{"formula": "KSnAs", "sg": "P63mc", "case": "(10-10) surface, 3.6 Å film", "xc": "rev-vdW-DF2", "electron affinity [eV]": 3.72}
{"formula": "(11-20)-oriented MgZnTe2 surface", "sg": "R3m", "case": "film thickness 4.4 Å", "xc": "HSE06@PBE", "electron affinity [eV]": 2.76}
{"formula": "AgCuAs2S2", "sg": "Pmn21", "case": "(100) surface, 3.9 Å film", "xc": "GGA-PBE", "electron affinity [eV]": 4.76}
{"formula": "(110)-oriented MgAgAs-type LuNiSb surface", "case": "film thickness 4.4 Å", "xc": "GGA-PBE", "electron affinity [eV]": 3.19}
{"formula": "BC2N", "sg": "P2221", "case": "(110) surface, 12.8 Å film", "xc": "GGA-PBEsol", "electron affinity [eV]": 5.26}
{"formula": "(001)-oriented α-cristobalite SiO2 surface", "sg": "P41212", "case": "film thickness 8.9 Å", "xc": "WC", "electron affinity [eV]": 3.91, "lab value": "SiO2 (phase not stated): electron affinity 0.9 eV"}
{"formula": "(11-20)-oriented InAlSb2 surface", "sg": "R3m", "case": "film thickness 6.7 Å", "xc": "GGA-PBE", "electron affinity [eV]": 4.66}
{"formula": "(0001)-oriented hexagonal GeO2 surface", "case": "film thickness 9.4 Å", "xc": "PBE+D3(BJ)", "electron affinity [eV]": 4.87}